At the optB88-vdW//rev-vdW-DF2 level, the reaction Rh(C2H4)2(Cp)* + O* → Rh(C2H4)2* + cyclo[CH(O)CHCHCHCH]* on Rh(111) precovered with 5.1 O per nm² (in-plane cell area 1.57 nm²) (remark: the same calculation in rev-vdW-DF2 missed its lab check on clean surfaces' barriers; only an estimate, as no saddle converged; the clean surface's cell may differ in width; the clean surface's value is doubtful; it binds differently on the clean surface) shows a change in transition-state energy from the clean surface, with both energies relative to the gas of 1.08 eV.
At the RPBE//rev-vdW-DF2 level, the reaction Ru(tmm)(CO)3* → Ru(tmm)(CO)2* + CO* on Ru(10-15) precovered with 11.8 H per nm² (1.69 nm² cell, tmm: trimethylenemethane) (remark: the clean surface's value is doubtful; the top lies below the separated reactants or products) shows a change in transition-state energy from the clean surface, with both energies relative to the gas of 1.57 eV.
According to RPBE//rev-vdW-DF2, the reaction Ir(EtCp)(chd)* → Ir(cyclo[C(CHCH3)CHCHCHCH])(chd)* + H* on Ir(111) precovered with 5.6 CO per nm² (1.61 nm² cell, chd: 1,3-cyclohexadiene) has a change in transition-state energy from the clean surface, with both energies relative to the gas of 0.68 eV.
According to RPBE//rev-vdW-DF2, the reaction N2H4* → NH2NH* + H* on Mo(321) precovered with 1.2 PhEt per nm² (1.67 nm² cell, PhEt: ethylbenzene) (remark: the clean surface's cell may differ in width) has a change in transition-state energy from the clean surface, with both energies relative to the gas of 0.13 eV.